DFT results

formula; space group; case; measured; functional; result
magnesium zinc oxide (MgZnO2); P3m1; under uniaxial strain of -1.5% in the [1-100] direction, other dimensions fixed; Mg0.5Zn0.5O (alloy): band gap = 4.5 eV (film, metastable solid solution); GLLB-SC; calculated band gap 3.88 eV
In3Sb2As; I-4m2; -; -; DFT-PBE; "mass density 5.374 g cm⁻³; mean NN distance 2.790 Å; lattice parameter along the a axis 4.595 Å; cell length c 19.40 Å; ⟨dNN⟩ (Sb site, 4-fold coordination) 2.851 Å"